formula; symmetry; functional; remark; heat of formation [eV per atom]
Cs3NbO4; Imm2, orthorhombic; DFT (r2SCAN); -; -2.39
ZrGe2; P6_222, hexagonal; MS-B86bl; -; -0.61
In4HgS3; P2/c, monoclinic; PET-MAD-S 1.6 (machine-learned potential); -; -0.44
Sn13C; I-4m2, tetragonal; BEEF-vdW; doubtful: it includes the strain energy of another functional's geometry; 0.28
Ba2PdS; Fd-3m; DFT (r2SCAN); -; -1.41
TaSn4S8Se2; P3m1, trigonal; hybrid DFT (HSE06); doubtful: it includes the strain energy of another functional's geometry; -0.49
K2HgCl4; C2/m, monoclinic; DFT (r2SCAN); -; -1.60
NaLiMoO4; I-4, tetragonal; LAK; doubtful: it includes the strain energy of another functional's geometry; -2.32